DFT results

Compound, Case, Functional, Remark, Result
amorphous In-Ga oxide (In:Ga = 3:1), "O atom (bonded to 3 In and 1 Ga; 3.06 Å from the defect) at an O vacancy (charge 0; the missing O was bonded to 3 In; nearest metals In at 1.8 Å, In at 2.2 Å, In at 2.3 Å, In at 2.8 Å and Ga at 3.8 Å)", r2SCAN, such values missed their lab check; a learned potential made the glass, oxygen-17 quadrupolar coupling C_Q -2.94 MHz; EFG asymmetry parameter η 0.61
gaseous BCl2(PH3), name: dichloro(phosphine)boron, ωB97M-V//ωB97X-D3(BJ), -, √⟨r²⟩ of the excess-electron orbital at the anion's equilibrium structure 1.9 Å